Calculated properties

We ran LAK on r²SCAN geometries on an O atom (bonded to 2 In and 1 Zn; 3.10 Å from the defect) at an O vacancy with one H 2.5 Å away (charge -1; as H on metal; the missing O was bonded to 3 In; the metals nearest to the vacant site are In at 1.9 Å, In at 2.2 Å, In at 2.4 Å, In at 2.5 Å and Ga at 3.6 Å) in amorphous In-Ga-Zn oxide (In:Ga:Zn = 5:1:6) (remark: such values missed their lab check; a learned potential made the glass; it may ionize in a larger cell; metals trap two of the electrons, and in HSE06 such forms are almost never as stable as charge +1; includes a lasting rearrangement of the glass) and found that its quadrupole coupling C_Q of ¹⁷O is 4.57 MHz.
When a Ga atom (neighbours O at 1.81, 1.84, 1.85 and 1.91 Å; nearest metal In at 3.10 Å; 2.43 Å from the defect) at interstitial H (charge +1; as a hydroxyl; nearest metals Ga at 2.4 Å, Zn at 2.5 Å, In at 2.9 Å, Zn at 3.0 Å and Ga at 3.3 Å) in amorphous InGaZnO4 quenched at 3 K/ps is calculated with r²SCAN ΔSCF (remark: not checked against measurements; a learned potential made the glass; without the cell's charged background, about 0.2 eV higher per unit of positive charge), the core-level Ga 2p binding-energy shift (relative to its element's mean in the defect-free film) is 0.49 eV.
When an O atom (bonded to 1 In and 3 Zn; 3.28 Å from the defect) at interstitial H (charge -1; as a hydroxyl; nearest metals Zn at 2.4 Å, Zn at 2.4 Å, Zn at 2.4 Å, Zn at 2.4 Å and In at 2.5 Å) in amorphous In-Zn-O with In:Zn = 1:2 is calculated with LAK on r²SCAN geometries (remark: such values missed their lab check; a learned potential made the glass; it may ionize in a larger cell; metals trap two of the electrons, and in HSE06 such forms are almost never as stable as charge +1; the sign means little, as η is near 1), the quadrupole coupling C_Q of ¹⁷O is 2.39 MHz.
When F substituting for N paired with As substituting for N (F_{N}–As_{N}) in GaN (Cs-symmetric defect, net charge +2) is calculated with RPBE at r²SCAN's lattice, the mean distance from F to 3 Ga neighbours (for the defect's F, 72-site cell, one k-point) is 2.185 Å.